{"compound": "Cu2As2S3TeSe2", "space_group": "Cm", "method": "GGA-PBE", "mean distance from the Cu site to its 5 nearest neighbours [Å]": 2.594}